{"formula": "HBr adsorbed on bare W(110)", "case": "coverage 0.88 per nm², intact", "xc": "RPBE", "remark": "at best metastable, as a reacted form is lower in r2SCAN+rVV10", "closest bonding distance of adsorbate Br to surface W [Å]": 2.90}